Simulation summary

formula; case; theory; remark; result
free-standing defect-free h-BN monolayer with one W adatom, at 2% biaxial tensile strain; -; rev-vdW-DF2 on r2SCAN+rVV10 geometries; the same calculation in r2SCAN+rVV10 missed its lab check; binding energy (at its deepest site, against the free atom, positive if bound) 0.39 eV
wurtzite Al0.83Sc0.17N with compensating vacancies on 4.17% of the cation sites and compensating vacancies on 4.17% of the N sites; stress-free, one quasi-random Al38Sc8N46 cell; DFT (LDA); -; "lattice constant a 3.187 Å; lattice constant c 4.899 Å"
thermal ALD of TiSi2 on Si-terminated C54-TiSi2(111) from Ti(CH3)2Cp2, then SiH3Cl; doses: 10 Pa for 2 s then 100 Pa for 10 s, with 5 s purges; a mean-field microkinetic model on RPBE//rev-vdW-DF2 (worse than guessing on published processes); "this model missed its lab check; the model has no sink for the precursor's carbon, so any that stays limits growth; saturation is unsure, as dense layers rebuild the surface; no growth of TiSi2; that may be false, as this functional puts deposition too far uphill"; "net Si growth per cycle (100 °C) 0.00 atoms/nm²; net Ti growth per cycle (100 °C) 0.00 atoms/nm²; net Si growth per cycle (200 °C) 0.00 atoms/nm²; net Ti growth per cycle (200 °C) 0.00 atoms/nm²; net Si growth per cycle (300 °C) 0.00 atoms/nm²; net Ti growth per cycle (300 °C) 0.00 atoms/nm²"
gas-phase ion-pair formation e⁻ + InMe2(nBu) → InMe(nBu)⁺ + CH3⁻ + e⁻; -; B2GP-PLYP-D3(BJ)//ωB97X-D3(BJ); not checked against measurements; thermochemical threshold energy at 0 K 8.19 eV